Computed values

crystal	symmetry	system	theory	remark	density of states within about 0.4 eV of the Fermi level [states/eV per atom]
IrCu3Al8	C2	-	PBE	-	0.352
AgCu2Al	P3m1	on the lattice of AgCu2Sn	PW91	doubtful	0.278
W2Mo2GeSi7	P4mm	+2.4% biaxial strain in the (001) plane, other dimensions held	revTPSS	-	0.124
Na9Ga4	Cmcm	at 1 GPa	PBEsol	doubtful	0.407
TaNb5N6	Cm	+3% biaxial strain in the (001) plane, other dimensions held	LDA	-	0.227
Au6SbAsO8	P23	on the lattice of Ag6SbAsO8	r²SCAN	-	0.483
LiTa2O5	Pmmn	on the lattice of LiV2O5	r2SCAN+rVV10	-	0.186
In2AlN2As	Pm	+1.6% biaxial strain in the (010) plane, other dimensions held	revPBE	-	0.130
TiCrAlC	P3m1	-	PBEsol	-	0.621
HfNb2VO8	Cmmm	-	PBE	doubtful: the average over energy may be far from the value at the Fermi level itself, and can even change the other way	0.391
Ti3NbNi2Al6	P2/m	-	SCAN	-	0.536
Au2In6Sn	P-3m1	-	PBEsol	doubtful	0.330